Simulation summary

Mg5 Se4 Te1 [R3m, #160] / DFT (LDA) / harmonic average of the effective mass of holes over crystal directions: 0.454 m_0
Cd1 Mg2 P2 [P3m1, #156] / DFT-PBEsol / harmonic average of the effective mass of holes over crystal directions: 0.334 m_0 / arithmetic mean of the Voigt and Reuss shear moduli: 28.21 GPa / Young's modulus E in the Hill approximation: 74.08 GPa / elastic stiffness c11: 116.4 GPa / elastic stiffness c12: 57.11 GPa
C1 F1 N2 Sc1 [Cmcm, #63] / DFT (LDA) / harmonic average of the effective mass of holes over crystal directions: 0.751 m_0 / arithmetic mean of the Voigt and Reuss shear moduli: 61.89 GPa / Young's modulus E in the Hill approximation: 156.0 GPa / νH: 0.260 / polycrystalline longitudinal sound velocity: 7.339 km s⁻¹
Sb4 Se3 [Pnma, #62] / rVV10 / harmonic average of the effective mass of holes over crystal directions: 0.350 m_0 / arithmetic mean of the Voigt and Reuss shear moduli: 7.09 GPa / Young's modulus E in the Hill approximation: 18.43 GPa / νH: 0.300
Cs3AuCl2 [I4/mmm] / DFT-PBEsol / harmonic average of the effective mass of holes over crystal directions: 0.647 m_0 / arithmetic mean of the Voigt and Reuss shear moduli: 5.94 GPa / Young's modulus E in the Hill approximation: 15.46 GPa / elastic stiffness c11: 20.46 GPa / elastic stiffness c12: 14.43 GPa
Al1 Nb1 O4 [F-43m, #216] / DFT-r2SCAN (remark: doubtful) / harmonic average of the effective mass of holes over crystal directions: 2.349 m_0
Au1 Cu1 K2 Te2 [C2/m, #12] / DFT-r2SCAN / harmonic average of the effective mass of holes over crystal directions: 0.361 m_0
Bi1 Sb1 Sr2 Zn1 [Cmc2_1, #36] / DFT-r2SCAN / harmonic average of the effective mass of holes over crystal directions: 0.166 m_0
Cu2 Mg1 S1 Si1 Te3 [Cm, #8] / DFT (LDA) / harmonic average of the effective mass of holes over crystal directions: 0.288 m_0
Au1 La1 O1 S1 [Cmme, #67] / DFT-r2SCAN / harmonic average of the effective mass of holes over crystal directions: 0.337 m_0 / arithmetic mean of the Voigt and Reuss shear moduli: 34.17 GPa / Young's modulus E in the Hill approximation: 90.23 GPa / νH: 0.320 / polycrystalline longitudinal sound velocity: 3.975 km s⁻¹
Cd1 S4 Sc2 [P-42m, #111] / DFT-PBEsol / harmonic average of the effective mass of holes over crystal directions: 1.494 m_0 / arithmetic mean of the Voigt and Reuss shear moduli: 10.02 GPa / Young's modulus E in the Hill approximation: 26.91 GPa / elastic stiffness c11: 37.97 GPa / elastic stiffness c12: 27.62 GPa
B1 Br2 O3 Rb1 Zn2 [R32, #155] / r2SCAN+D4 / harmonic average of the effective mass of holes over crystal directions: 2.126 m_0
cubic perovskite CsHgF3 / DFT-r2SCAN (remark: doubtful) / harmonic average of the effective mass of holes over crystal directions: 0.872 m_0
Na2ScO6Br [R-3] / SOGGA / harmonic average of the effective mass of holes over crystal directions: 3.304 m_0 / arithmetic mean of the Voigt and Reuss shear moduli: 73.38 GPa / Young's modulus E in the Hill approximation: 185.4 GPa / elastic stiffness c11: 244.3 GPa / elastic stiffness c12: 83.17 GPa
As1 Cd1 Cl1 O2 [P2_1/m, #11] / DFT-PBEsol / harmonic average of the effective mass of holes over crystal directions: 1.449 m_0 / arithmetic mean of the Voigt and Reuss shear moduli: 21.55 GPa / Young's modulus E in the Hill approximation: 57.45 GPa / νH: 0.333 / polycrystalline longitudinal sound velocity: 4.113 km s⁻¹
Ca2SrZr2O7 [I4/mmm] / r2SCAN+D3(BJ) / harmonic average of the effective mass of holes over crystal directions: 1.383 m_0